[r²SCAN + SOC] ScMoF6 [Fm-3m, no. 225]: magnetic anisotropy constant = -0.0066 MJ/m³, magnetic anisotropy energy = -0.0055 meV per magnetic atom
[r²SCAN with HSE06 band edges] Mg2SiO4 [Cmc21, no. 36], silicon self-interstitial (Si_i), in the growth that favours it most (remark: further charges may be stable): formation energy with Fermi level in mid gap = 4.17 eV